Calculated properties

Formula	Space group	Functional	Remark	net spin moment [μB per atom]
MgTb<sub>6</sub>O<sub>6</sub>Cl<sub>8</sub>	P-4m2, no. 115	r2SCAN+rVV10	4f moments left out	0.00
weberite lead antimonate	Ima2, no. 46	r2SCAN meta-GGA	-	0.00
ThMn<sub>2</sub>Se<sub>4</sub>	I422, no. 97	r2SCAN meta-GGA	-	0.00
Ge<sub>2</sub>S<sub>3</sub>	Cc, no. 9	r2SCAN+rVV10	-	0.00
CuPSe<sub>3</sub>	R-3, no. 148	r2SCAN meta-GGA	the magnetic order is undecided	0.00
YRh3Zn2	P6/mmm	r2SCAN meta-GGA	-	0.00
Ir<sub>2</sub>SrBP	I4mm, no. 107	r2SCAN+rVV10	-	0.00
CsZn3PI4	P3m1	r2SCAN+rVV10	-	0.00